Computed values

4H-CSi, vanadium-for-silicon substitution adjacent to antisite carbon on the silicon sublattice, polytype 4H, defect charge 0, local symmetry C1 | HSE06 at r²SCAN's lattice | mean distance from C to 4 C neighbours (for the defect's C, 96-site cell, one k-point): 1.656 Å